DFT results

Formula, Symmetry, Method, Result, experimental value
monoclinic Ba2LuB2O6Cl, P21/m, r2SCAN+rVV10, mass per unit volume 5.41 g cm⁻³; ΔE vs. competing phases -6 meV atom⁻¹; cohesive energy E_c 6.57 eV/atom, -
tetragonal Sn6Co4Gd, I-42m, DFT-r2SCAN, mass per unit volume 8.85 g cm⁻³; ΔE vs. competing phases 46 meV atom⁻¹; cohesive energy E_c 3.99 eV/atom; DOS at E_F 0.39 per eV per atom, -
orthorhombic ZnZr3N, Cmcm, r2SCAN+rVV10, mass per unit volume 6.91 g cm⁻³; cohesive energy E_c 5.93 eV/atom; DOS at E_F 0.668 per eV per atom, -
tetragonal TaHfSe, P4/nmm, rev-vdW-DF2, mass per unit volume 12.31 g cm⁻³; ΔE vs. competing phases 50 meV atom⁻¹; DOS at E_F 0.66 per eV per atom, -
γ-Nb5Si3, -, r2SCAN+rVV10, mass per unit volume 7.05 g cm⁻³; ΔE vs. competing phases 108 meV atom⁻¹; cohesive energy E_c 6.66 eV/atom; DOS at E_F 0.52 per eV per atom, "density 7.05 g/cm³ (hexagonal, stabilized by carbon, nitrogen and boron)"
monoclinic RhFeAs4, P2/m, DFT-r2SCAN, mass per unit volume 7.77 g cm⁻³; ΔE vs. competing phases 31 meV atom⁻¹; cohesive energy E_c 3.93 eV/atom; DOS at E_F 0.28 per eV per atom, -
triclinic Sn8Al15CuO32, P1, DFT-r2SCAN, mass per unit volume 4.10 g cm⁻³; ΔE vs. competing phases 145 meV atom⁻¹; cohesive energy E_c 5.67 eV/atom, -
ZrGe2, Fddd, DFT-r2SCAN, mass per unit volume 7.23 g cm⁻³; ΔE vs. competing phases 91 meV atom⁻¹; cohesive energy E_c 5.01 eV/atom; DOS at E_F 0.32 per eV per atom, -